MACE-MPA-0 (machine-learned potential) run on Rh6Al2B (Fm-3m) finished: lowest optical phonon at the zone centre (negative if imaginary) = 23.05 cm⁻¹